Computed values

orthorhombic Y3Pt4As4 (Immm, orthorhombic) (fixed Y3Ni4As4 cell) was studied in DFT (PBEsol), where its density of states within about 0.4 eV of the Fermi level equals 0.383 states/eV per atom.
tetragonal MnCo4Ni4 (I4/mmm, tetragonal) was studied in MACE-MPA-0 (machine-learned potential), where its volume equals 11.2 Å³/atom.
monoclinic PbGe3O8 (C2/m, monoclinic) was studied in DFT-LDA, where its volume equals 10.0 Å³/atom.
Within SevenNet-l3i5 (machine-learned potential), tetragonal Ta2MnPt9 (P4/mmm, tetragonal) is found to have a bulk modulus of 228 GPa.
Within PET-OMAD-S (machine-learned potential), AuAlGeSe4 (I-4) is found to have a bulk modulus of 38 GPa.
rhombohedral KAg2PCl6 (R3, rhombohedral) (+1% biaxial strain parallel to (0001)) was studied in HSE06 hybrid DFT, where its calculated band gap equals 3.92 eV.
tetragonal SrWPO2 (P4/mmm, tetragonal) (at p = 4 GPa) was studied in HSE06 hybrid DFT, where its density of states within about 0.2 eV of the Fermi level equals 0.175 states/eV per atom.
Within r2SCAN+rVV10+SOC, tetragonal LuInSn2 (P4/nmm, tetragonal) is found to have a density of states within about 0.2 eV of the Fermi level of 0.384 states/eV per atom.
Y2FeAu (P4/mmm) (+0.75% biaxial strain in the (001) plane) was studied in LDA+SOC (remark: doubtful), where its net magnetic moment equals 0.03 μB/atom.
orthorhombic Mg5Zn (Pmma, orthorhombic) was studied in DFT (PBEsol), where its formation energy equals -0.01 eV/atom.
Within EV93, tetragonal InAl4As4Sb (I-4m2, tetragonal) (at p = 8 GPa) is found to have a calculated smallest direct gap of 1.397 eV.
Within TPSS, hexagonal Mo3InC2 (P6_3/mmc, hexagonal) is found to have a density of states within about 0.4 eV of the Fermi level of 0.692 states/eV per atom.